According to r²SCAN, Cu21OTe16 (Pm) has a width of the hyperbolic range of photon energy of 0.00 eV, a chroma C* of 12, a lightness L* of 54, a redness a* of 4, a yellowness b* of -11 and a least plasma energy over polarisations of 1.58 eV. At the r²SCAN level, cubic MgBeSi (F-43m, no. 216) shows a formation energy of 0.06 eV per atom. According to r²SCAN+U, Ti2WO6 (P-31m) has a largest atomic moment of 0.94 μB, a magnetisation of 0.24 T and a lead of parallel spins over the best other order of 2 meV per magnetic atom. At the r²SCAN level, CrB-type vanadium monoboride shows a resistivity at 300 K of a square wire 8 nm wide in r2SCAN of 22.2 μΩ cm. According to r²SCAN, orthorhombic ScGeAsTe4 (Pnma, no. 62) (temperature: 300) has a lattice thermal conductivity in its best direction at 300 K by the Boltzmann equation in r2SCAN of 2.38 W/(m K), a mean lattice thermal conductivity with one isotope of each element at 300 K by the Boltzmann equation in r2SCAN of 1.41 W/(m K), a share of the heat-carrying phonons' scattering that is by four-phonon collisions at 300 K by the Boltzmann equation in r2SCAN of 11.5 %, a free path beyond which half of the heat is carried at 300 K by the Boltzmann equation in r2SCAN of 13.6 nm, a lattice thermal conductivity along a at 300 K by the Boltzmann equation in r2SCAN of 0.75 W/(m K) and a lattice thermal conductivity along b at 300 K by the Boltzmann equation in r2SCAN of 2.38 W/(m K). At the r²SCAN level, rhombohedral Na8Li(CN2)3(N3)3(11-20) surface (R3m, no. 160) shows a surface energy of 0.67 J/m². At the r²SCAN+U level, AgFeGe2O6 (C2/c) shows a largest atomic moment of 3.98 μB, a magnetisation of 0.00 T and a lead of parallel spins over the best other order of -26 meV per magnetic atom. According to r²SCAN, orthorhombic ordered Li2Mg2PtAuIn1.5Al0.5(1 1 2) surface (Cmm2, no. 35) has a surface energy of 1.03 J/m². According to r²SCAN, orthorhombic GdMnNi2Cu2 (Imm2, no. 44) has a largest atomic moment of 7.10 μB, a magnetisation of 0.35 T, a size of the spin polarisation at Fermi level of 31 % and a lead of parallel spins over the best other order of -35 meV per magnetic atom. According to r²SCAN, harmonic, hexagonal MgSi12C12 (P-6m2, no. 187) has a lowest optical phonon at Γ (negative if imaginary) by r2SCAN of 26 cm⁻¹, a highest phonon at Γ without the LO shift by r2SCAN of 968 cm⁻¹, a lowest phonon among the waves that double the cell (negative if imaginary) by r2SCAN of -22 cm⁻¹, a most imaginary phonon (negative, or 0 if there is none) by r2SCAN of -22 cm⁻¹ and a top of the phonon spectrum by r2SCAN of 968 cm⁻¹. According to HSE06, LiGeTaO5 (P21/c) has a calculated band gap of 5.66 eV. At the r²SCAN+U level, hexagonal Cu3In2CrO6 (P6_3/mcm, no. 193) shows a frequency of the strongest infrared line of 441 cm⁻¹, a strength of the strongest infrared line of 3205 km/mol per formula unit, a strength per volume of all the infrared lines of 36.33 km/mol per Å³, a share of the strongest infrared line in the strength of all of 57 % and a highest vibration at Γ, without the longitudinal shift of 727 cm⁻¹.